First-principles data

When HfPtS3Te (space group P3m1) is calculated with HSE06+BSE, the median photon energy of the optical transitions is 2.969 eV. We ran HSE06 on Co4NiAl5 (space group P4/mmm) and found that its theoretical band gap is 0.00 eV. When Zr3Pt3Al2Ga (space group Amm2) is calculated with r²SCAN (remark: doubtful: it relaxed to a cell whose proportions differ from the given one's by over 8%), the ΔE_f is -1.13 eV atom⁻¹. We ran HISS on Cs2Rb2Mg4Sb3As (space group I4mm) and found that its bulk modulus B_0 is 20 GPa. When Cs2NiF4 (space group I4/mmm) is calculated with r2SCAN+rVV10, the m_e* is 7.80 m_0. We ran PBEsol on BaRh3Zn2 (space group P6/mmm) (biaxially strained by -3.6% in the (0001) plane, cell otherwise fixed) (remark: doubtful: the average over energy may be far from the value at the Fermi level itself, and can even change the other way) and found that its DOS within ~0.2 eV of E_F is 1.053 states/eV per atom. When Rb2SiH6 (space group Fm-3m) (biaxially strained by -3% in the (111) plane, cell otherwise fixed) is calculated with r²SCAN (remark: doubtful: two programs disagree under PBEsol), the hole conductivity effective mass (directional harmonic mean) is 1.359 m_0. We ran PBEsol on YLiO2 (space group P63/mmc) and found that its m_e* is 0.49 m_0. When Al4P2AsSb (space group P3m1) is calculated with B3PW91, the theoretical band gap is 1.52 eV. We ran r²SCAN on Sr2ReRhO6 (space group R-3) and found that its atomic volume is 12.5 A^3/atom. When yttrium sesquisulfide (Y2S3) (space group P-3m1) is calculated with r²SCAN, the bulk modulus B_0 is 72 GPa. We ran LDA+U on BaAl2TiO6 (space group R-3) and found that its m_e* is 2.52 m_0.